DFT results

| crystal | symmetry | system | functional | remark | result |
|---|---|---|---|---|---|
| Hg2AgMgTe4 | No. 40 | - | PBEsol | - | K0 42 GPa |
| Al12Hf | No. 225 | - | r²SCAN | - | power reflection coefficient at 589 nm 66.06 %; refractive index at a wavelength of 589 nm 3.579; k (589 nm) 4.606; refractive index at a wavelength of 193 nm 0.320; k (193 nm) 1.921 |
| Sc6MnGeN | F-43m | - | MS-B86bl | - | net magnetization 0.23 Bohr magnetons per atom |
| TlAgGeF6 | No. 216 | - | r²SCAN+rVV10 | - | volume per atom 16.6 Å³ per atom |
| Co3CrS4 | No. 215 | -1% biaxial strain in the (001) plane | v2-sregTM | doubtful: the average over energy may be far from the value at the Fermi level itself, and can even change the other way | DOS within ~0.2 eV of EF 0.875 states/eV per atom |
| AlRh3Gd2 | No. 166 | - | PBEsol | - | volume per atom 17.5 Å³ per atom |
| K2Sc2Bi2S | I4/mmm | - | r²SCAN-L | doubtful: it includes the strain energy of another functional's geometry | ΔHf -1.08 eV atom⁻¹ |
| AuRh2Y3 | No. 123 | - | PBEsol+DMFT | - | highest long-lived on-site d-electron moment in the paramagnetic (PM) phase 0.048 μ_B; instantaneous d-shell moment (maximum over sites) 1.181 μ_B; quasiparticle mass renormalisation 1.050 |
| NbScCa2O6 | No. 225 | - | SevenNet-l3i5 (machine-learned potential) | - | lowest optical phonon frequency at Γ (imaginary shown as negative) -217.8 cm⁻¹ |
| Rh2CrGe | No. 139 | - | MACE-MPA-0 (machine-learned potential) | - | ΔHf -0.33 eV atom⁻¹ |
| scandium oxide chloride (ScOCl) | No. 12 | - | rVV10 | doubtful | hole effective mass (harmonic mean over directions) 1.411 m0 |
| Pt3Pd3V2 | No. 69 | - | r²SCAN+rVV10 | - | net magnetization 0.33 Bohr magnetons per atom |
| Cu2PtY3Mg3 | No. 189 | at 8 GPa | OFR2 | - | DOS within ~0.2 eV of EF 0.949 states/eV per atom |
| TiGeO4 | C2/m | C2/m order with 75% unlike pairs | r²SCAN | - | energy at which optical absorption first reaches 10 per micrometre 3.659 eV; power reflection coefficient at 589 nm 15.56 %; refractive index at a wavelength of 589 nm 2.303; k (589 nm) 0.000; refractive index at a wavelength of 193 nm 2.368; k (193 nm) 0.785 |
| PbSbAsO6 | P312 | on the lattice of BaSbAsO6 | evGW0@r²SCAN | - | theoretical direct band gap 4.959 eV |
| NpCr2Ge2 | I4/mmm | - | r²SCAN | - | DOS within ~0.2 eV of EF 2.124 states/eV per atom; spin polarisation in the vicinity of the Fermi level 81.91 %; maximum local spin moment 3.818 μ_B |
| Ru2Mo3V4 | No. 164 | at 4 GPa | M06-SX | - | DOS within ~0.2 eV of EF 0.346 states/eV per atom |
| Ir2Ge3 | No. 15 | - | LAK | - | DOS within ~0.2 eV of EF 0.158 states/eV per atom |
| Ga5NiTaTi | No. 123 | - | SevenNet-0 (machine-learned potential) | - | ΔHf -0.24 eV atom⁻¹ |
| Sn3TaSe8 | No. 164 | on the lattice of TaSn3S8 | HSE06+D3(BJ) | - | DOS within ~0.4 eV of EF 0.136 states/eV per atom |
| Pd2Nb3Ti3 | No. 155 | - | r²SCAN | - | calculated density 7.944 g/cm^3; average nearest-neighbour interatomic distance 2.620 angstrom; cell length a 7.206 angstrom; lattice parameter c 8.857 angstrom; mean Pd-site bond distance (CN = 12) 2.852 angstrom |
| Mg2Pt9Ru | P4/mmm | - | HSE06 | - | DOS within ~0.4 eV of EF 0.621 states/eV per atom; GH 91.60 GPa; VRH-averaged elastic modulus E 242.8 GPa; elastic modulus C11 331.4 GPa; elastic modulus C12 185.9 GPa; elastic modulus C13 181.2 GPa |
| Te3As4 | No. 166 | - | optB88-vdW | - | theoretical energy band gap 0.00 eV |
| Ga2Y6N | No. 225 | - | revTPSS | - | DOS within ~0.2 eV of EF 0.694 states/eV per atom |